monoclinic Ag2Mg3F8 (No. 12) was studied in DFT-r2SCAN, where its position of the strongest infrared absorption band equals 418 cm-1, its intensity of the strongest infrared line equals 692 km/mol, its total IR intensity equals 3030 km/mol and its largest ωLO among the polar modes equals 575 cm-1. Within r2SCAN+U and PBEsol+U, Ba3CoMn2O9 (C2/m) is found to have a position of the strongest infrared absorption band of 386 cm-1, an intensity of the strongest infrared line of 2910 km/mol, a total IR intensity of 15606 km/mol and a largest ωLO among the polar modes of 726 cm-1. Within r2SCAN+rVV10 and r2SCAN, AgCu2TaSe4 (P-42m) is found to have a position of the strongest infrared absorption band of 271 cm-1, an intensity of the strongest infrared line of 129 km/mol, a total IR intensity of 197 km/mol and a largest ωLO among the polar modes of 276 cm-1. Within DFT-r2SCAN, orthorhombic RbGaH2 (No. 62) is found to have a position of the strongest infrared absorption band of 1476 cm-1, an intensity of the strongest infrared line of 1388 km/mol, a total IR intensity of 4440 km/mol and a largest ωLO among the polar modes of 1598 cm-1. Within DFT-r2SCAN, monoclinic AgGeF5 (No. 15) is found to have a position of the strongest infrared absorption band of 206 cm-1, an intensity of the strongest infrared line of 367 km/mol, a total IR intensity of 1539 km/mol and a largest ωLO among the polar modes of 696 cm-1. hexagonal LiBaAs (No. 187) was studied in r2SCAN+rVV10 and r2SCAN, where its position of the strongest infrared absorption band equals 360 cm-1, its intensity of the strongest infrared line equals 377 km/mol, its total IR intensity equals 850 km/mol and its largest ωLO among the polar modes equals 383 cm-1. Ba2CaWO6 (I4/m) was studied in DFT-r2SCAN, where its position of the strongest infrared absorption band equals 578 cm-1, its intensity of the strongest infrared line equals 2794 km/mol, its total IR intensity equals 10433 km/mol and its largest ωLO among the polar modes equals 719 cm-1. Ca3PN (Pm-3m) was studied in DFT-r2SCAN, where its position of the strongest infrared absorption band equals 388 cm-1, its intensity of the strongest infrared line equals 3403 km/mol, its total IR intensity equals 5757 km/mol and its largest ωLO among the polar modes equals 498 cm-1. LiInSi2O6 (C2/c) was studied in DFT-r2SCAN, where its position of the strongest infrared absorption band equals 858 cm-1, its intensity of the strongest infrared line equals 1301 km/mol, its total IR intensity equals 7298 km/mol and its largest ωLO among the polar modes equals 1155 cm-1. orthorhombic CaB5O7F3 (No. 36) was studied in DFT-r2SCAN, where its position of the strongest infrared absorption band equals 1025 cm-1, its intensity of the strongest infrared line equals 2298 km/mol, its total IR intensity equals 12656 km/mol and its largest ωLO among the polar modes equals 1500 cm-1. K3Na(SeO4)2 (C2/c) was studied in DFT-r2SCAN, where its position of the strongest infrared absorption band equals 912 cm-1, its intensity of the strongest infrared line equals 679 km/mol, its total IR intensity equals 4183 km/mol and its largest ωLO among the polar modes equals 952 cm-1. Within DFT-r2SCAN, orthorhombic Ca5Ga2As6 (No. 55) is found to have a position of the strongest infrared absorption band of 190 cm-1, an intensity of the strongest infrared line of 1025 km/mol, a total IR intensity of 4231 km/mol and a largest ωLO among the polar modes of 269 cm-1.